DFT results

Ca<sub>3</sub>AgSn<sub>3</sub> (space group C2/m) / r²SCAN / DOS at E<sub>F</sub>: 0.24 per eV per atom
C<sub>6</sub>H<sub>12</sub>FeN<sub>8</sub>O<sub>8</sub> (space group P-1) / r²SCAN+rVV10 / net spin moment: 0.00 μB per atom
V6Cr2Al (space group C2/m) / r²SCAN / ΔE<sub>f</sub>: -0.03 eV/atom
Mn<sub>2</sub>FeNi<sub>9</sub> (space group P4/mmm) / r²SCAN / compression modulus: 198 GPa
Y<sub>3</sub>SbAs<sub>2</sub> (space group Immm) / r²SCAN+rVV10 / C11: 140 GPa / C12: 23.9 GPa / C13: 65.1 GPa / C22: 179 GPa / C23: 22.6 GPa / C33: 144 GPa
Na<sub>3</sub>Sc<sub>2</sub>TiS<sub>6</sub> (space group C2/m) / r²SCAN / d<sub>NN</sub>(Ti–S): 2.50 Å / d<sub>NN</sub>(Sc–S): 2.58 Å / d<sub>NN</sub>(Na–S): 2.82 Å
CaPd<sub>2</sub>SnSb (space group P4/nmm) / r²SCAN / interband contribution to ε<sub>2</sub> at 3 eV: 5.6 / interband contribution to ε<sub>2</sub> at 5 eV: 6.3
Sr4GeTeBr2 (space group P2/m) / r²SCAN+rVV10 / volume per atom: 34.9 Å³ per atom